| Crystal | Space group | System | Theory | Remark | Result |
|---|---|---|---|---|---|
| Al6Te2Se3S | Cm | - | PBE+D3(BJ) | - | volume 26 Å^3/atom |
| trigonal AlAsO4 | P3121, No. 152 | under uniaxial strain of -1.6% in the [0001] direction | HSE06@PBE | - | calculated bandgap 5.7 eV |
| Sr2GaTaO6 | Fm-3m | - | DFT (PBE) | - | calculated E_g^dir 4.061 eV |
| tetragonal Ba2NbSnO6 | I4/m, No. 87 | at the lattice parameters of Sr2NbSnO6 | DFT (PBEsol) | - | DOS within ~0.2 eV of E_F 0.783 states/eV per atom |
| orthorhombic Pb3HfTi2O9 | Cmmm, No. 65 | - | SCAN | doubtful | harmonic average of the effective mass of holes over crystal directions 0.462 m_e |
| demicheleite-(Cl) (BiSCl) | Pnma | - | r2SCAN meta-GGA | - | CBM effective mass 0.67 m_e |
| tetragonal CsCeO2 | P4/mmm, No. 123 | under uniaxial strain of +2% in the [001] direction, other dimensions fixed | r2SCAN meta-GGA | doubtful | DOS within ~0.2 eV of E_F 0.374 states/eV per atom; spin polarisation of the electronic states near the Fermi level 75.97 % |
| TaN | I41md | -1.5% biaxial strain in the (110) plane | r2SCAN meta-GGA | - | elastic strain energy 12.43 meV atom⁻¹; half-trace of the in-plane stress tensor (compression negative) -12.68 GPa |